Calculated properties

Calculations on Ba2PdCuSb2 [P-6m2] with r2SCAN yield a ρ0 × λ (∥ c) of 9444 10⁻¹⁶ Ω m².

Calculations on trigonal CaAl2SiSn [P3m1, no. 156] (on the lattice of SrAl2SiSn) with r2SCAN yield a ρ0 × λ (∥ c) of 142.0 10⁻¹⁶ Ω m².

With PBEsol, we obtain for tetragonal CdCaSi [P4/nmm, no. 129] (on the lattice of CaMgSi) a ρ0 × λ (∥ c) of 67.40 10⁻¹⁶ Ω m².

With r2SCAN, we obtain for V3NbRu2 [P4/mmm] a ρ0 × λ (∥ c) of 10.67 10⁻¹⁶ Ω m².

Calculations on tetragonal Pt2Mo [I4/mmm, no. 139] (on the lattice of TaPt2) with PBEsol yield a ρ0 × λ (∥ c) of 35.15 10⁻¹⁶ Ω m².

Calculations on CaCu2Zn2 [I4/mmm] with r2SCAN yield a ρ0 × λ (∥ c) of 13.26 10⁻¹⁶ Ω m².

With PBEsol, we obtain for tetragonal Zn2Mg2La [I4/mmm, no. 139] (on the lattice of SrMg2Zn2) a ρ0 × λ (∥ c) of 14.70 10⁻¹⁶ Ω m².

Calculations on tetragonal ScIn [P4/mmm, no. 123] with SCAN yield a ρ0 × λ (∥ c) of 14.14 10⁻¹⁶ Ω m².

Calculations on PtAu [P4/mmm] (1 + 1 superlattice) with r²SCAN+SOC yield a ρ0 × λ (∥ c) of 10.56 10⁻¹⁶ Ω m².

Calculations on SrCuSi [P4/nmm] (on the lattice of SrIrSi) with PBEsol yield a ρ0 × λ (∥ c) of 33.42 10⁻¹⁶ Ω m².

With r2SCAN, we obtain for tetragonal AgSr2Ba2 [P4/mmm, no. 123] (on the lattice of Ba2Sr2Cu) a ρ0 × λ (∥ c) of 28.76 10⁻¹⁶ Ω m².

With PBEsol, we obtain for rhombohedral Ga2NP [R3m, no. 160] a ρ0 × λ (∥ c) of 189.5 10⁻¹⁶ Ω m².

With PBEsol, we obtain for tetragonal AgMgSr [I4/mmm, no. 139] a ρ0 × λ (∥ c) of 23.80 10⁻¹⁶ Ω m².

Calculations on tetragonal TiHf2CN2 [I4/mmm, no. 139] with PBEsol yield a ρ0 × λ (∥ c) of 21.15 10⁻¹⁶ Ω m².

Calculations on tetragonal SnZnMg4 [P4/mmm, no. 123] with r2SCAN yield a ρ0 × λ (∥ c) of 18.77 10⁻¹⁶ Ω m².

With r2SCAN, we obtain for SrMgZn4 [P6/mmm] a ρ0 × λ (∥ c) of 62.50 10⁻¹⁶ Ω m².

With r2SCAN, we obtain for hexagonal TiBe5 [P6/mmm, no. 191] a ρ0 × λ (∥ c) of 22.57 10⁻¹⁶ Ω m².

With PBEsol, we obtain for rhombohedral MoTi4 [R-3m, no. 166] a ρ0 × λ (∥ c) of 11.52 10⁻¹⁶ Ω m².

With r2SCAN, we obtain for trigonal Lu2LaNO2 [P-3m1, no. 164] a ρ0 × λ (∥ c) of 49.15 10⁻¹⁶ Ω m².

Calculations on Hf2Sn [I4/mcm] (on the lattice of Hf2Ge) with PBEsol yield a ρ0 × λ (∥ c) of 14.28 10⁻¹⁶ Ω m².

With r2SCAN, we obtain for tetragonal Al3AuRu2 [P4/mmm, no. 123] a ρ0 × λ (∥ c) of 25.37 10⁻¹⁶ Ω m².

Calculations on rhombohedral ordered Al0.5Ga0.5 [R-3m, no. 166] (on the lattice of MgGa) with PBEsol (remark: doubtful) yield a ρ0 × λ (∥ c) of 5.370 10⁻¹⁶ Ω m².

With r2SCAN, we obtain for tetragonal ordered CuGa0.5Al1.5 [P-4m2, no. 115] a ρ0 × λ (∥ c) of 9.852 10⁻¹⁶ Ω m².

Calculations on hexagonal AlPdZr [P6_3/mmc, no. 194] (on the lattice of ZrNiAl) with PBEsol yield a ρ0 × λ (∥ c) of 9.083 10⁻¹⁶ Ω m².

Calculations on tetragonal ZnCaSi [P4/nmm, no. 129] with r2SCAN yield a ρ0 × λ (∥ c) of 497.1 10⁻¹⁶ Ω m².

With PBEsol, we obtain for hexagonal ordered Ba0.5Sr0.5Zn2 [P6/mmm, no. 191] (on the lattice of BaSrAu4) a ρ0 × λ (∥ c) of 20.77 10⁻¹⁶ Ω m².

With r2SCAN, we obtain for Mo2SnN [R3m] (remark: doubtful) a ρ0 × λ (∥ c) of 12.43 10⁻¹⁶ Ω m².

With r2SCAN, we obtain for SrCuGe3 [I4mm] a ρ0 × λ (∥ c) of 75.55 10⁻¹⁶ Ω m².

With PBEsol, we obtain for trigonal Sn2AgIn2 [P-3m1, no. 164] a ρ0 × λ (∥ c) of 9.508 10⁻¹⁶ Ω m².

Calculations on tetragonal CuNiTiSi2 [I-4m2, no. 119] with r2SCAN yield a ρ0 × λ (∥ c) of 14.03 10⁻¹⁶ Ω m².

Calculations on tetragonal AlZr2Y [P4/mmm, no. 123] with r2SCAN yield a ρ0 × λ (∥ c) of 18.58 10⁻¹⁶ Ω m².

With PBEsol, we obtain for Al2B [P-3m1] a ρ0 × λ (∥ c) of 8.326 10⁻¹⁶ Ω m².